| Crystal | Case | Method | Remark | ΔE_rel at q = +1, initial geometry q = 0 [eV] |
|---|---|---|---|---|
| m-HfO2 | N at the O position (NO), on O bonded to 3 Hf at 2.08 Å on average, magnetization 0 μB per cell at charge +1 and 1 μB per cell at charge 0 | HSE06 | one charge is never the lowest (negative U); a lower electronic state was found; such values missed their lab check | 2.23 |